- α-Al2O3 (0001) (hydroxylated, bridging OH: 15.3 nm⁻²), surface Al atom (bonded to 5 O; 1.3 Å below the adsorbate-free surface's top heavy atom) beside intact adsorbed SnBr4, coverage = 0.73/nm2: r2SCAN+rVV10 (remark: a bond of the surface opens) shortest Al–O bond length 1.81 Å, longest Al–O bond length 1.90 Å